Simulation summary

Formula; Case; Method; Remark; Ionisation energy change ΔIE from the bare film (bulk band-edge reference, two-face average) [eV]
unsupported (110) nanosheet comprising 6 cationic layers of t-ZrO2 (P42/nmc); orientation given for a 3.6 × 3.6 × 5.2 Å bulk cell, each surface carrying 2 adsorbed H2O per 26 Å²; HSE06 on r²SCAN+rVV10 geometries; "not checked against measurements; the bare film is only metastable; sensitive to the arrangement of H"; -2.03
isolated AlN(11-20) slab of 10 cation planes built from the P6_3mc wurtzite phase; 4 H2O adsorbed on each surface per 27 Å² cell; one-shot HSE06 on r²SCAN+rVV10 orbitals and geometries; "not checked against measurements; some molecules are loosely bound and turn easily; sensitive to the arrangement of H"; -0.23